willemite-II Si3N4 (I-43d), +1.6% uniaxial strain along [001] by GFN1-xTB (tight binding) → effective mass of electrons 0.76 m_e [experiment: Si3N4 (amorphous): electron mass 0.5 m_e (film, approximate value)]
InAsNi2O6 (R3) by PBE → effective mass of electrons 0.30 m_e